rev-vdW-DF2//r2SCAN+rVV10 run on methyl-functionalized amorphous SiO₂ (model of SiOCH) with 2.8 Si-CH₃/nm² and 1.4 OH/nm², reaction CCTBA → Co2(CO)5(C6H10)* + CO (CCTBA = dicobalt hexacarbonyl tert-butylacetylene) at a full inhibitor layer of (dimethylamino)trimethylsilane (bound by SiMe3(NMe2) + H* → SiC3H9* + C2H7N; 0.7 per nm²), 1.45 nm² periodic slab model (remark: not checked against measurements; one patch of a glass that a learned potential made; the slab may have a lower form) finished: transition-state energy (relative to the separated reactants) = 1.64 eV, activation barrier (from the adsorbed state) = 2.28 eV, shift of the transition-state energy by the inhibitor (inhibited less uninhibited surface, each at its best site) = 0.82 eV
r2SCAN+rVV10 run on bare Cu(111), reaction HfCp(OMe)3 → Hf(C5H5)(OMe)2* + OMe* (HfCp(OMe)3 = (cyclopentadienyl)trimethoxohafnium) at a full inhibitor layer of acetylacetone (enol) (bound by Hacac → C5H7O2* + ½ H2; 2.7 per nm²), 1.48 nm² cell (remark: not checked against measurements; an unconfirmed saddle; the inhibitors move aside, over an unknown barrier) finished: transition-state energy (relative to the separated reactants) = -0.21 eV, activation barrier (from the adsorbed state) = 0.44 eV, shift of the transition-state energy by the inhibitor (inhibited less uninhibited surface, each at its best site) = 0.54 eV
rev-vdW-DF2//r2SCAN+rVV10 run on bare Ru(0001) slab, reaction HfCl4 → HfCl4* (between the inhibitors) at a full inhibitor layer of (dimethylamino)dimethyl(octyl)silane (bound by SiMe2(nOct)(NMe2) → SiC12H28N* + ½ H2; 1.9 per nm²), less one molecule per cell,, 1.57 nm² periodic slab model (remark: not checked against measurements; the inhibitors move aside, over an unknown barrier; the reference layer relaxed to a lower form; the top may be a constrained point on the way into the layer) finished: transition-state energy (relative to the separated reactants) = -0.57 eV
optB88-vdW//r2SCAN+rVV10 run on wurtzite CoO(0001) with 5.7 bridging OH per nm² (a model of cobalt's native oxide), reaction Ru(tmm)(CO)3 → Ru(tmm)(CO)2* + CO (Ru(tmm)(CO)3 = tricarbonyl(trimethylenemethane)ruthenium) at a full inhibitor layer of aniline (bound by aniline + OH* → C6H6N* + H2O; 3.6 per nm²), 1.40 nm² cell (remark: not checked against measurements; from a constrained structure, not a true saddle; this method nearly closes the oxide's gap) finished: transition-state energy (relative to the separated reactants) = 1.46 eV, activation barrier (from the adsorbed state) = 2.27 eV, shift of the transition-state energy by the inhibitor (inhibited less uninhibited surface, each at its best site) = 0.83 eV
rev-vdW-DF2//r2SCAN+rVV10 run on Si(100)-(2×1), with one OH and one H on each dimer, and every OH on the same side of the row, reaction Si-H* + MoCl5 → Si-Cl* + MoHCl4 at a full inhibitor layer of (dimethylamino)trimethylsilane (bound by SiMe3(NMe2) + H* → SiC3H9* + C2H7N; 3.4 per nm²), less one molecule per cell,, 1.18 nm² cell (remark: not checked against measurements; an unconfirmed saddle) finished: transition-state energy (relative to the separated reactants) = 0.48 eV, shift of the transition-state energy by the inhibitor (inhibited less uninhibited surface, each at its best site) = 0.73 eV
rev-vdW-DF2//r2SCAN+rVV10 run on Si0.5Ge0.5(100), with OH on each dimer's Si and H on its Ge, on alternate sides of the row, reaction MoO2Cl2 → MoOCl2(H)* + O* (in which the surface's Si-Ge bond parts, with what it took from the surface in brackets) at a full inhibitor layer of (dimethylamino)trimethylsilane (bound by SiMe3(NMe2) + H* → SiC3H9* + C2H7N; 3.3 per nm²), less one molecule per cell,, 1.22 nm² cell (remark: not checked against measurements; a structure isn't fully relaxed; from a constrained structure, not a true saddle; one random arrangement of the alloy) finished: transition-state energy (relative to the separated reactants) = 0.67 eV, activation barrier (from the adsorbed state) = 1.32 eV, shift of the transition-state energy by the inhibitor (inhibited less uninhibited surface, each at its best site) = 0.66 eV
HSE06-D3(BJ)//r2SCAN+rVV10 run on amorphous HfO₂ with 6.7 OH/nm², reaction O-H* + HfCp(OMe)3 → O-Hf(OMe)3* + CpH (HfCp(OMe)3 = (cyclopentadienyl)trimethoxohafnium) at a full inhibitor layer of acetic acid (bound by AcOH + OH* → C2H3O2* + H2O; 6.7 per nm²), less one molecule per cell,, 1.19 nm² periodic slab model (remark: not checked against measurements; a surface atom is drawn up, over an unknown barrier; an unconfirmed saddle; one patch of a glass that a learned potential made) finished: transition-state energy (relative to the separated reactants) = 0.95 eV, activation barrier (from the adsorbed state) = 1.78 eV, shift of the transition-state energy by the inhibitor (inhibited less uninhibited surface, each at its best site) = 2.55 eV
rev-vdW-DF2//r2SCAN+rVV10 run on bare W(110) slab, reaction HfCp(NMe2)3 → C11H22HfN3* + H* (by C-H scission; HfCp(NMe2)3 = (cyclopentadienyl)tris(dimethylamido)hafnium) at a full inhibitor layer of aniline (bound by aniline → C6H6N* + ½ H2; 2.7 per nm²), less one molecule per cell,, 1.48 nm² periodic slab model (remark: not checked against measurements; an unconfirmed saddle) finished: transition-state energy (relative to the separated reactants) = -0.71 eV, shift of the transition-state energy by the inhibitor (inhibited less uninhibited surface, each at its best site) = 1.96 eV